Computed values

BLYP+D3(BJ) run on cubic ZnSr2SeO6 in Fm-3m finished: cell volume per atom = 12.3 Å3/atom
HSE06 run on Pd4Au4Ag, (100) film, about 8 Å thick (on the ordered crystal's own axes) finished: calculated band gap = 0.00 eV
rVV10 run on monoclinic V2O5 in P21/c, two-dimensional structure, thickness 1 layer finished: ΔHf = -2.33 eV per atom
r²SCAN+D3(BJ) run on HfNb2Te6 in C2/m finished: cell volume per atom = 27.5 Å3/atom
PBEsol run on hexagonal AuKCl2 in P63/mmc finished: calculated band gap = 3.57 eV
r²SCAN+rVV10 run on cubic CaF2 in Fm-3m, Cr_Ca, 1 of 8 replaced finished: calculated gap between the highest occupied and lowest unoccupied levels = 1.514 eV
TASK run on lithium niobite (NbLiO2), Mn_Li, 25% Mn substitution finished: M_tot per cell = 3.988 μB, maximum local spin moment = 3.895 μB
r²SCAN+D3(BJ)-ATM run on monoclinic GaIn3Sc2N6 in Pm finished: calculated widest band gap in the vicinity of the Fermi level = 0.900 eV, calculated gap between the highest occupied and lowest unoccupied levels = 0.900 eV
r²SCAN run on Pd6Cu2B in Fm-3m, Li substituting for Pd, 1 in 24 finished: a-axis length = 7.904 Å, average distance from the dopant site to its nearest neighbor = 2.192 Å, lattice volume change on a per-atom basis = -0.478 %
PBEsol run on tetragonal GaMoO4(110) surface in I41md, slab thickness = 9.2 Å finished: magnetization M = 0.16 μ_B/atom
r²SCAN+D3(BJ) run on monoclinic VW3S4Se4 in Cm finished: a-axis length = 25.80 Å, b = 3.235 Å, lattice constant c = 5.598 Å
PBEsol run on tetragonal ZnCuBa2O4 in P4/mmm, Li_Cu, 1 of 4 replaced finished: average DOS within approximately ±0.4 eV of the Fermi level = 0.075 states/eV per atom
PBEsol run on CuClI in P-1, (100) surface, 12.0 Å film finished: work function = 6.09 eV
HSE06 run on Y4Zn3Al in R-3m finished: ΔHf = -0.43 eV per atom
PET-OMat-S+D3(BJ) (machine-learned potential) run on monoclinic Li2BrI in Cm finished: cell volume per atom = 27.1 Å3/atom
HSE06 run on Pt2Fe, (10-10)-cut slab, slab thickness of about 15 Å finished: average DOS within approximately ±0.2 eV of the Fermi level = 0.343 states/eV per atom, spin polarization around the Fermi energy = -28.64 %, maximum local spin moment = 3.669 μB